MACE-MPA-0 (machine-learned potential) run on Ag4GeSb3Te8 (R-3m) finished: formation energy = -0.11 eV per atom
AM05 run on Cu3In2GaSe6 (C2, #5) (remark: doubtful: it includes the strain energy of another functional's geometry) finished: formation energy = -0.38 eV per atom